* Ca<sub>2</sub>PdZrO<sub>6</sub> (R3, #146): DFT (r2SCAN) crystallographic density D<sub>x</sub> 4.74 g/cm³, energy relative to the most stable decomposition products 69 meV/atom, crystal binding energy relative to isolated atoms 5.67 eV/atom
* 1T-CoTe<sub>2</sub>: DFT (r2SCAN) modulus of rigidity (G) 21 GPa, E 53 GPa